surface reaction H2(ad) → 2 H(ad) on Mo(110) with coadsorbed CH2CHCH2 (1.8 nm⁻²), lateral cell area: 1.12 nm²; harmonic transition-state theory on rev-vdW-DF2 (remark: this method missed its lab check on clean surfaces' barriers); log10 of the reverse rate constant in s⁻¹ at 300 °C, per site at unit coverages: 3.9; log10 of the reactive sticking probability at 300 °C, assuming no blocking by the layer: 0.0